Computed values

Formula	Case	Method	Remark	Result
Ge-H bond cleavage in Ge(SiH3)F2-H (SiGe cluster model) by aqueous HF2⁻	3 added explicit waters, c(etchant) = 1 mol/L, along the associative path	ωB97M-V/SMD//B3LYP-D4	this method missed its lab check	G_rel of the reactant complex (RC) at 25 °C, with the infinitely separated reactants set to zero 10.5 kJ/mol; relative free energy ΔG of the adduct IM1 at 25 °C (separated reactants taken as zero) 8.1 kJ/mol; ΔG(IM2) relative to isolated reactants (adduct, T = 25 °C) 58.3 kJ/mol; Gibbs energy of the third transition state relative to the separated reactants (Ge-H breaks and H transfer, 25 °C) 103.8 kJ/mol; Gibbs free energy of the product complex relative to the separated reactants at 25 °C -28.7 kJ/mol
aqueous cleavage of the In-O bond of In(OH)2(H2O)-OSn(OH)3 (a cluster model of an oxide of In, Ga, Zn or Sn, such as IGZO or ITO) by acid hydrolysis with H3O⁺	3 extra explicit H2O, [etchant] = 1 M, hydrolysis pathway	ωB97M-V/C-PCM//B3LYP-D4	this method missed its lab check; includes the metal's uptake of water; the metal may hold too few waters; forms with a further bridge, which can be much lower, were left out	G_rel of the reactant complex (RC) at 25 °C, with the infinitely separated reactants set to zero -130.4 kJ/mol; relative Gibbs free energy of the In–O cleavage TS at 25 °C (separated reactants = 0) -61.9 kJ/mol; Gibbs free energy of the product complex relative to the separated reactants at 25 °C -64.9 kJ/mol
aqueous cleavage of the Si-Si bond of Si(BH3⁻)(SiH3)(OH)-SiH3 (a cluster model of silicon with boron) by HF2⁻	3 additional explicit water molecules, 1 M etchant, direct pathway without adduct formation	ωB97M-V/SMD//B3LYP-D4	this method missed its lab check; continuum solvation is poor at so high a charge	G_rel of the reactant complex (RC) at 25 °C, with the infinitely separated reactants set to zero 22.3 kJ/mol; Gibbs free energy of the first transition state (Si-F bond formation and Si-Si bond cleavage) relative to the separated reactants at 25 °C 83.7 kJ/mol; ΔG(INT) relative to isolated reactants (bond cleaved, new group on central atom, T = 25 °C) 56.9 kJ/mol; relative Gibbs energy of TS2 (3 H transfers, 25 °C, separated reactants = 0) 62.3 kJ/mol; Gibbs free energy of the product complex relative to the separated reactants at 25 °C -77.6 kJ/mol
the aqueous oxidation of the Si-Si bond of Si(OH)3-SiH3 (a cluster model of silicon) by H2O2 with NH3	3 further explicit waters, etchant at 1 mol/L, its parts already together, multistep oxidation	r²SCAN-D4/SMD//B3LYP-D4	this method missed its lab check	G_rel of the reactant complex (RC) at 25 °C, with the infinitely separated reactants set to zero 13.3 kJ/mol; free energy of the Si–O bond-forming transition state TS1 relative to the isolated reactants at 25 °C 41.0 kJ/mol; free energy of the adduct intermediate relative to the isolated reactants at 25 °C 23.5 kJ/mol; G(TS2) − G(separated reactants) for Si–O bond making, Si–Si and O–O bond breaking and H transfer at 25 °C 15.0 kJ/mol; Gibbs free energy of the product complex relative to the separated reactants at 25 °C -523.9 kJ/mol
the aqueous cleavage of the Si-N bond of Si(NH2)3-NHSiH3 (a cluster model of silicon nitride) by H3PO4	3 further explicit waters, etchant at 1 mol/L, associative path	LC-ωPBE-D3(BJ)/SMD//B3LYP-D4	this method missed its lab check	G_rel of the reactant complex (RC) at 25 °C, with the infinitely separated reactants set to zero -16.5 kJ/mol; free energy of the Si–O bond-forming transition state TS1 relative to the isolated reactants at 25 °C 4.6 kJ/mol; relative free energy ΔG of the adduct IM1 at 25 °C (separated reactants taken as zero) -43.9 kJ/mol; relative Gibbs energy of TS2 (2 H transfers, 25 °C, separated reactants = 0) -28.7 kJ/mol; ΔG(IM2) relative to isolated reactants (adduct, T = 25 °C) -75.2 kJ/mol; relative free energy of TS3 (2 H transfers, 25 °C, isolated reactants = 0) -27.5 kJ/mol
oxidation of In(OH)2(H2O)-PH2 (cluster representation of InP) at its In–P bond by the aqueous H2O2/H3O⁺ system	3 extra explicit H2O, preassociated etchant at 1 mol/L, multistep oxidation	ωB97M-V/SMD//B3LYP-D4	this method missed its lab check; includes the metal's uptake of water; the metal may hold too few waters	G_rel of the reactant complex (RC) at 25 °C, with the infinitely separated reactants set to zero -51.9 kJ/mol; Gibbs energy of the first intermediate relative to the separated reactants (with the bond whole and no new group other than water on the metal after the oxidant has split, 25 °C) -358.7 kJ/mol; Gibbs energy of the second intermediate relative to the separated reactants (with the bond whole and a new group other than water on the metal after the oxidant has split, 25 °C) -356.1 kJ/mol; Gibbs energy ΔG of transition state 3 (indium–oxygen bond formation) at 25 °C with respect to the reactants at infinite separation -345.2 kJ/mol; Gibbs energy of the third intermediate relative to the separated reactants (with the bond whole and a new group other than water on the metal after the oxidant has split, 25 °C) -362.9 kJ/mol; Gibbs free energy of the fourth transition state (In-P bond cleavage) relative to the separated reactants at 25 °C -336.8 kJ/mol
aqueous cleavage of the Si-O bond of Si(C2H5)(OH)2-OSiH3 (a cluster model of a low-k film or a silane's monolayer) by HF2⁻	3 added explicit waters, c(etchant) = 1 mol/L, along the associative path	LC-ωPBE-D3(BJ)/SMD//B3LYP-D4	this method missed its lab check	G_rel of the reactant complex (RC) at 25 °C, with the infinitely separated reactants set to zero 16.9 kJ/mol; free energy of the Si–F bond-forming transition state TS1 relative to the isolated reactants at 25 °C 70.2 kJ/mol; free energy of the adduct intermediate relative to the isolated reactants at 25 °C 57.0 kJ/mol; Gibbs free energy of TS2 (Si–O bond cleavage with H transfer) relative to the separated reactants at 25 °C 70.7 kJ/mol; Gibbs free energy of the product complex relative to the separated reactants at 25 °C 25.2 kJ/mol
In–As bond oxidation in InCl2(H2O)-AsH2 (InAs cluster model) by aqueous H2O2	explicit solvation by 3 extra waters, 1 molar etchant, oxidation in more than one elementary step	ωB97M-V/C-PCM//B3LYP-D4	this method missed its lab check; includes the metal's uptake of water; the metal may hold too few waters	G_rel of the reactant complex (RC) at 25 °C, with the infinitely separated reactants set to zero 17.3 kJ/mol; Gibbs energy of the intermediate relative to the separated reactants (with the bond whole and no new group other than water on the metal after the oxidant has split, 25 °C) -231.9 kJ/mol; Gibbs free energy of the product complex relative to the separated reactants at 25 °C -258.7 kJ/mol
GeH2(GeH3)-GeH3 + NH3 reaction in water (Ge-Ge cleavage, Ge cluster model)	3 additional explicit water molecules, 1 M etchant, direct pathway without adduct formation	r²SCAN-D4/SMD//B3LYP-D4	this method missed its lab check	G_rel of the reactant complex (RC) at 25 °C, with the infinitely separated reactants set to zero 27.5 kJ/mol; Gibbs energy of the first intermediate relative to the separated reactants (with the bond broken and a new group on the center, 25 °C) 138.6 kJ/mol; ΔG of the second intermediate vs. separated reactants (bond broken, new group bound to the center, 25 °C) 139.1 kJ/mol; free energy of the third activated complex (H transfer) relative to the sum of the individual reactant free energies at 25 °C 144.2 kJ/mol; Gibbs free energy of the product complex relative to the separated reactants at 25 °C 61.6 kJ/mol
the aqueous cleavage of the Si-N bond of SiF3-N(SiH3)2 (a cluster model of silicon nitride) by water (helped by NH4⁺)	3 further explicit waters, etchant at 1 mol/L, associative path	PBE0-D3(BJ)/SMD//B3LYP-D4	this method missed its lab check	G_rel of the reactant complex (RC) at 25 °C, with the infinitely separated reactants set to zero 33.0 kJ/mol; free energy of the Si–O bond-forming transition state TS1 relative to the isolated reactants at 25 °C 43.8 kJ/mol; relative free energy ΔG of the adduct IM1 at 25 °C (separated reactants taken as zero) 15.9 kJ/mol; ΔG(IM2) relative to isolated reactants (adduct, T = 25 °C) 14.5 kJ/mol; free energy of the third activated complex (H transfer) relative to the sum of the individual reactant free energies at 25 °C 36.4 kJ/mol; Int3 adduct free energy vs. free reactants (25 °C) 18.8 kJ/mol
aqueous cleavage of the Ga-O bond of Ga(OH)2(H2O)-OIn(OH)2(H2O) (a cluster model of an oxide of In, Ga, Zn or Sn, such as IGZO or ITO) by HF with H3O⁺	microsolvated by 3 additional H2O, c(preassociated etchant) = 1 mol/L, entering ligand first adds to the metal center	LC-ωPBE-D3(BJ)/SMD//B3LYP-D4	this method missed its lab check; includes the metal's uptake of water; the metal may hold too few waters; forms with a further bridge, which can be much lower, were left out	G_rel of the reactant complex (RC) at 25 °C, with the infinitely separated reactants set to zero -94.7 kJ/mol; free energy of the Ga–F bond-forming transition state TS1 relative to the isolated reactants at 25 °C -41.7 kJ/mol; free-energy difference at 25 °C (first intermediate, with the bond intact and a non-water entering group attached to the metal, minus separated reactants) -110.9 kJ/mol; Gibbs free energy of the second transition state (H transfer) relative to the separated reactants at 25 °C -58.7 kJ/mol; relative Gibbs energy ΔG of INT2 (bond uncleaved, incoming non-water group bound to the metal, 25 °C, separated reactants as zero) -59.2 kJ/mol; Gibbs free energy of the product complex relative to the separated reactants at 25 °C -82.1 kJ/mol
Si–H bond cleavage in the silicon cluster model SiH(SiH3)2-H by NH2O⁻ in aqueous solution	3 added explicit waters, c(etchant) = 1 mol/L, along the associative path	LC-ωPBE-D3(BJ)/SMD//B3LYP-D4	this method missed its lab check	G_rel of the reactant complex (RC) at 25 °C, with the infinitely separated reactants set to zero 26.7 kJ/mol; free energy of the Si–O bond-forming transition state TS1 relative to the isolated reactants at 25 °C 28.7 kJ/mol; free energy of the adduct intermediate relative to the isolated reactants at 25 °C 15.8 kJ/mol; free energy of the second transition state (Si–H bond breaking and hydrogen transfer) with respect to the isolated reactants at 25 °C 75.0 kJ/mol; Gibbs free energy of the product complex relative to the separated reactants at 25 °C -37.4 kJ/mol
Si-Si scission by NH2O⁻(aq) (Si model cluster: Si(OH)3-SiH3)	3 added explicit waters, c(etchant) = 1 mol/L, along the associative path	ωB97M-V/SMD//B3LYP-D4	this method missed its lab check	G_rel of the reactant complex (RC) at 25 °C, with the infinitely separated reactants set to zero -30.8 kJ/mol; free energy of the Si–O bond-forming transition state TS1 relative to the isolated reactants at 25 °C 5.8 kJ/mol; relative free energy ΔG of the adduct IM1 at 25 °C (separated reactants taken as zero) -5.1 kJ/mol; free energy of the second transition state (Si–Si bond breaking) with respect to the isolated reactants at 25 °C 8.5 kJ/mol; ΔG of the second intermediate vs. separated reactants (bond broken, new group bound to the center, 25 °C) -22.4 kJ/mol; free energy of the third activated complex (H transfer) relative to the sum of the individual reactant free energies at 25 °C -20.1 kJ/mol
aqueous cleavage of the Ge-Ge bond of Ge(OGeH3)3-GeH3 (a cluster model of germanium under its native oxide) by OH⁻	3 added explicit waters, c(etchant) = 1 mol/L, along the associative path	PBE0-D3(BJ)/SMD//B3LYP-D4	this method missed its lab check	G_rel of the reactant complex (RC) at 25 °C, with the infinitely separated reactants set to zero 31.4 kJ/mol; free energy of the Ge–O bond-forming transition state TS1 relative to the isolated reactants at 25 °C 55.3 kJ/mol; relative free energy ΔG of the adduct IM1 at 25 °C (separated reactants taken as zero) 26.2 kJ/mol; free energy of the second transition state (Ge–Ge bond breaking) with respect to the isolated reactants at 25 °C 78.4 kJ/mol; ΔG of the second intermediate vs. separated reactants (bond broken, new group bound to the center, 25 °C) 59.9 kJ/mol; free energy of the third activated complex (H transfer) relative to the sum of the individual reactant free energies at 25 °C 74.1 kJ/mol
aqueous Si-O scission with HF as the etching species (SiF3-OSiH3 cluster for SiO2)	3 added explicit waters, c(etchant) = 1 mol/L, along the associative path	r²SCAN-D4/SMD//B3LYP-D4	this method missed its lab check	G_rel of the reactant complex (RC) at 25 °C, with the infinitely separated reactants set to zero 19.2 kJ/mol; Gibbs free energy of the first transition state (Si-F bond formation and 2 H transfers) relative to the separated reactants at 25 °C 26.2 kJ/mol; relative free energy ΔG of the adduct IM1 at 25 °C (separated reactants taken as zero) -7.0 kJ/mol; ΔG(TS2, Si–O formation + H transfer) vs. separated reactants at 25 °C 15.2 kJ/mol; ΔG(IM2) relative to isolated reactants (adduct, T = 25 °C) 4.6 kJ/mol; Int3 adduct free energy vs. free reactants (25 °C) -1.5 kJ/mol
aqueous SiH2(NH2)-NHSiH3 + H2O reaction assisted by H3PO4 (Si–N cleavage, cluster model of hydrogen-rich nitride or polysilazane)	3 added explicit waters, c(etchant) = 1 mol/L, along the associative path	LC-ωPBE-D3(BJ)/SMD//B3LYP-D4	this method missed its lab check	G_rel of the reactant complex (RC) at 25 °C, with the infinitely separated reactants set to zero 0.1 kJ/mol; free energy of the Si–O bond-forming transition state TS1 relative to the isolated reactants at 25 °C 7.0 kJ/mol; relative free energy ΔG of the adduct IM1 at 25 °C (separated reactants taken as zero) -34.6 kJ/mol; relative Gibbs energy of TS2 (2 H transfers, 25 °C, separated reactants = 0) -6.4 kJ/mol; ΔG(IM2) relative to isolated reactants (adduct, T = 25 °C) -45.6 kJ/mol; Gibbs energy ΔG of transition state 3 (silicon–oxygen bond formation) at 25 °C with respect to the reactants at infinite separation -15.9 kJ/mol